tetragonal Fe$_{2}$CoPdNi$_{4}$ [P4/mmm] ((1+1) SL) was studied in HSE06, where its density of states within about 0.4 eV of the Fermi level equals 0.215 states/eV per atom, its spin polarisation near the Fermi level equals -11.52 % and its largest spin moment on one atom equals 3.370 μB.
Within HSE06, tetragonal Fe$_{2}$RbSe$_{2}$ [I4/mmm] is found to have a largest spin moment on one atom of 3.241 μB.
orthorhombic Fe$_{3}$Co [Pmmn] was studied in r2SCAN (remark: doubtful: it relaxed to a cell whose proportions differ from the given one's by over 8%), where its density of states within about 0.4 eV of the Fermi level equals 0.676 states/eV per atom, its spin polarisation near the Fermi level equals -61.48 % and its largest spin moment on one atom equals 2.922 μB.
Within SevenNet-0 (machine-learned potential), orthorhombic scandium orthoniobate [P2$_{1}$2$_{1}$2] is found to have a volume of 12.1 Å³/atom.
trigonal Ag$_{4}$PtAu [P$\bar{3}$m1] ((1+1) SL) was studied in HSE06 (remark: doubtful: it includes the strain energy of another functional's geometry), where its formation energy equals -0.04 eV/atom.
Within PET-OMAD-S (machine-learned potential), tetragonal Ta$_{2}$Zr$_{2}$In$_{2}$AlGa [P4mm] ((1+1) SL) is found to have a volume of 18.6 Å³/atom.
Within HSE06, orthorhombic Ta$_{5}$V$_{5}$Cu$_{2}$ [Pmmm] ((1+1) SL) is found to have a calculated band gap of 0.00 eV.
Fe2Co2PtNi [P6mm] (1 + 1 superlattice) was studied in LDA, where its volume equals 11.1 Å³/atom.
A sheet of nickel(IV) oxide (bilayer, 0° twist, O atop Ni) was studied in HSE06+D3, where its lattice constant a equals 2.760 Å, its mean distance to the nearest neighbour equals 1.846 Å, its height between the outermost atoms equals 6.483 Å and its spacing of the two layers' centres equals 4.615 Å.
hexagonal MnCdSe$_{2}$ [P$\bar{6}$m2] ((4+4) SL) was studied in TASK (remark: not the ground state), where its largest spin moment on one atom equals 4.503 μB.
rhombohedral NaCaCl$_{3}$ [R3c] was studied in MACE-MPA-0 (machine-learned potential), where its formation energy equals -2.28 eV/atom.
tetragonal TaRu [P4/nmm] was studied in PET-MAD-S 1.6 (machine-learned potential), where its formation energy equals -0.20 eV/atom.
orthorhombic Mn$_{2}$CoNiSi$_{2}$ [Pmc2$_{1}$] ((1+1) SL) was studied in optB88-vdW, where its calculated band gap equals 0.00 eV.
Within optPBE-vdW, Pt6AlGa [Fm-3m] (1 + 1 superlattice) is found to have a density of states within about 0.4 eV of the Fermi level of 0.603 states/eV per atom.
MgAu3 [Pmmn] was studied in r2SCAN, where its density equals 14.75 g/cm³, its mean distance to the nearest neighbour equals 2.871 Å, its lattice constant a equals 4.773 Å, its lattice constant b equals 5.747 Å, its lattice constant c equals 5.050 Å and its mean distance from Au to its 12 nearest neighbours equals 2.905 Å.
Within HSE06, monoclinic Zn$_{2}$C$_{3}$ [C2/m] (remark: doubtful) is found to have a volume of 11.8 Å³/atom.